formula  symmetry  case  theory  remark  electron band mass [m0]
AlCl3  C2/m  sheet, 4 layers  r²SCAN+D4  -  1.10
orthorhombic C2 K1 La1 O6  Pmn21, no. 31  -  PBEsol  -  1.53
In3Al4GaAs8  Amm2  -  r2SCAN  -  0.11
Al3Ga2AsSb4  Cm  -  r2SCAN  -  0.18
2H-tungsten(IV) telluride  P63/mmc, no. 194  -  rev-vdW-DF2  -  0.42
monoclinic Al1 B3 N2 P2  Cm, no. 8  -  PBEsol+D3  -  0.73
LaSbO4  Pbcn  -  PBE  -  0.55
monoclinic ordered In0.75Ga0.25Se  Pm, no. 6  2D sheet, 1L  PBE+D3(BJ)  -  0.18
tetragonal ordered In0.6Ga0.4P  I-4m2, no. 119  -  LDA  -  0.07
SnGe2O6  C2  -  vdW-DF  -  0.42
rhombohedral Mo1 Se1 Te1  R3m, no. 160  2D sheet, 2 monolayers  PBE+D3(BJ)  doubtful  0.64
monoclinic Bi2 S1 Sb2 Se1 Te4  Cm, no. 8  2D sheet, 2 monolayers  optB88-vdW  -  0.12
monoclinic Al1 As2 Ga2 Sb1  Cm, no. 8  -  PBEsol  doubtful: the gap is so narrow that the bands may be inverted  0.04
GaBAs2  P-4m2  -  LDA  doubtful: the gap is so narrow that the bands may be inverted  0.24
Ti4N4SO  Cm  -  r2SCAN  -  1.00
monoclinic Al3 As2 Ga2 In1 P4  Cm, no. 8  -  PBEsol  -  0.19